DFT results

Within PBEsol on r2SCAN+rVV10 geometries, rock-salt MgO:Y with 4 Y substituting for Mg and 2 Mg vacancies, 16 formula units (most stable configuration found, fully relaxed, C2 symmetry, pseudocubic a ≤ b ≤ c) (remark: not checked against measurements) is found to have a mean Born effective charge of Y along a of 3.68 e, a mean Born effective charge of Y along b of 3.69 e, a mean Born effective charge of Y along c of 3.69 e, a mean Born effective charge of Mg along a of 2.04 e, a mean Born effective charge of Mg along b of 2.03 e and a mean Born effective charge of Mg along c of 2.03 e.